Computed values

1. AgAuSn (space group F4̄3m), (110) slab, 13.6 Å thin film: PBEsol surface energy 0.8 J/m^2
2. CuTa₂O₆ (space group P1̄), (001) slab, 5.9 Å thin film: HSE06 (remark: not the ground state) average distance from each atom to its closest neighbor 1.842 angstrom, height difference between the highest and lowest nuclei in the film 5.888 angstrom, separation of the closest pair of atoms 1.771 angstrom
3. ordered CdSe₀.₆Te₀.₄ (space group R3m), (010) slab, 8.8 Å thin film: r2SCAN+SOC (remark: doubtful: it includes the strain energy of another functional's geometry) surface energy 0.3 J/m^2
4. CrPtPdNi (space group F222), neutral Ni on the Pt site (NiPt), supercell of 32 atoms: PBEsol density of states N(E) averaged over approximately EF ± 0.4 eV 1.112 states/eV per atom, total spin magnetic moment of the cell 0.000 μB, maximum spin magnetic moment on a single atom 2.375 μB
5. Ta₂W₃Si₁₀ (space group C2/m), (100) slab, 12.5 Å thin film: WC (remark: doubtful: it includes the strain energy of another functional's geometry) surface energy 2.4 J/m^2
6. Cs₂AgAuCl₅F (space group Fmm2): r2SCAN formation energy -1.4 eV per atom
7. marcasite FeS₂ (space group Pnnm), (100) slab, 4.4 Å thin film: r2SCAN surface energy 2.1 J/m^2
8. PtPd4Cu4 (space group I4/mmm), neutral Pt-on-Cu antisite, 27-atom cell, from the pure elements: PET-OMat-S (machine-learned potential) formation energy 0.1 eV
9. Y₂PdCuAl₄ (space group Amm2), substitutional Zn impurity at the Al site (ZnAl) (12-fold site), 1 in every 16 substituted: MACE-MPA-0 (machine-learned potential) substitution energy E_sub 0.3 eV
10. In₃NPAs (space group Cm), neutral In vacancy (VIn) (next to 2 N), supercell of 36 atoms: LDA (remark: doubtful) total spin magnetic moment of the cell 0.000 μB, maximum spin magnetic moment on a single atom 0.000 μB
11. Hf₅CN₄ (space group C2/m), (100) slab, 13.9 Å thin film: HSE06 (remark: doubtful: it includes the strain energy of another functional's geometry) surface energy 2.6 J/m^2
12. BaCa2As2O8 (space group R-3), neutral Ca vacancy, 26-atom cell, from the pure elements: SCAN+rVV10 (remark: doubtful: it includes the strain energy of another functional's geometry) formation energy 11.2 eV
13. HfFe₂Ni₃ (space group Imm2): LDA (remark: doubtful: it includes the strain energy of another functional's geometry) enthalpy of mixing ΔH_mix from the F4̄3m end members HfFe₅ and HfNi₅ 51.82 meV atom⁻¹
14. Zr₂TiS₄Se₂ (space group Cm), 2D sheet, layer number N = 1: optB88-vdW hole eff. mass (directional harmonic avg.) 0.282 m₀
15. ordered Bi₂S₀.₅Te₂.₅ (space group P1), substitutional Cd impurity at the Bi site (CdBi) (site 4 of 4), 1 in every 12 substituted: rVV10 lattice parameter a 4.424 angstrom, lattice constant b 7.628 angstrom, c-axis length 10.44 angstrom, average bond length at the dopant site (6 nearest neighbors) 3.106 angstrom, ΔV/V (per-atom volumes) -1.919 %
16. MgCd3STe3 (space group P3m1), (11-20) surface, 11.1 Å film: HSE06 theoretical lowest direct bandgap 2.361 eV
17. TiMn₂S₆, neutral S vacancy (VS) (next to 2 Mn and 1 Ti) in a sheet, supercell of 27 atoms: HSE06 (remark: doubtful: the run may have ended in a false, metastable or unconverged electronic or spin state) theoretical largest energy gap near the Fermi level 0.593 eV, theoretical energy separation between the highest filled and lowest empty states 0.593 eV, total spin magnetic moment of the cell 18 μB, maximum spin magnetic moment on a single atom 3.562 μB
18. dolomite-type BaB₂SnO₆, substitutional Pb impurity at the Sn site (PbSn), 1 in every 4 substituted: revTPSS (remark: doubtful: it includes the strain energy of another functional's geometry) substitution energy E_sub 2.8 eV
19. Hf4Nb2C3N3 (space group P2/m), neutral Nb vacancy (next to 4 C and 2 N), 24-atom cell: LDA density of states N(E) averaged over approximately EF ± 0.4 eV 0.222 states/eV per atom
20. TaRuCu₄ (space group F4̄3m): LDA density of states N(E) averaged over approximately EF ± 0.4 eV 0.615 states/eV per atom
21. TaCuGa₂ (space group P4/mmm), substitutional Hf impurity at the Ta site (HfTa), 1 in every 8 substituted: LDA (remark: doubtful: it includes the strain energy of another functional's geometry) substitution energy E_sub -1.0 eV
22. Zr₂PtGa₂ (space group P4/mbm): PBEsol elastic stiffness constant C33 226.7 GPa, elastic stiffness constant C44 109.8 GPa, Poisson's ratio (Voigt–Reuss–Hill average) 0.280, vL (polycrystal) 5.139 km s⁻¹, vt (polycrystal) 2.841 km s⁻¹, Debye temperature ΘD from the average sound velocity 363.3 K
23. MgMnPd₆ (space group I4mm), neutral Mn on the Mg site (MnMg), supercell of 32 atoms: HSE12s (remark: doubtful: the cells may be in different spin or electronic states, so their differences needn't come from the stated change) density of states N(E) averaged over approximately EF ± 0.4 eV 0.390 states/eV per atom, spin polarisation of the electronic states near the Fermi level -42.88 %, total spin magnetic moment of the cell 27.47 μB
24. VPt₁₂Pd₃ (space group P4/mmm), substitutional Fe impurity at the Pt site (Fe_Pt) (site 2 of 5), doped with 4.17% iron: PBEsol lattice parameter a 3.895 angstrom, c-axis length 15.48 angstrom, average bond length at the dopant site (12 nearest neighbors) 2.727 angstrom, ΔV/V (per-atom volumes) -0.407 %